DFT results

the product complex of the gas-phase ligand exchange GeCl2(CH3)2 + Al(CH3)3 → GeCl(CH3)3 + Al(CH3)2Cl, singlet
functional: ωB97X-D3(BJ)
scissile Ge–Cl bond distance: 3.77 angstrom
Mayer bond index of the Ge-Cl bond that the reaction cleaves: 0.03
scissile Al–C bond distance: 3.94 angstrom
Mayer bond index of the Al-C bond that the reaction cleaves: 0.00
r_Ge–C (bond formed during the reaction): 1.93 angstrom
germanium-carbon bond order from Mayer analysis for the bond that the reaction forms: 1.10